Calculated properties

HSE06 predicts that tetragonal Al$_{3}$GaSb$_{4}$ (space group I-42m, tetragonal) has a calculated direct band gap of 1.66 eV. HSE06 gives rhombohedral MnZnO$_{3}$ (space group R3c, rhombohedral) a calculated direct band gap of 2.24 eV.